Computed values

Task: estimate the rev-vdW-DF2 result for a Fᵢ× center in Mo₂Se₃Te (space group P3m1) (24-atom cell, from the pure elements).
Answer: ΔEf -0.4 eV

Task: estimate the SevenNet-0 (machine-learned potential) result for the (11-20) surface of HgSnCO (space group R3m) (10.9 Å film).
Answer: γ_surf 0.6 J/m2